formula, theory, remark, "formation energy relative to Pt(s), CH4(g), HF(g) and H2(g) [eV]"
Pt(CH3)F5 on the (111) surface of platinum, RPBE//rev-vdW-DF2, the same calculation in rev-vdW-DF2 missed its lab check, 5.57